HSE06 gives LaCoSb2 in I4/mmm a computed energy gap of 0.00 eV.